Crystal, Symmetry, Method, Atomic volume [Å³/atom]
CaTa2Ru3, P4/mmm, r2SCAN, 17.2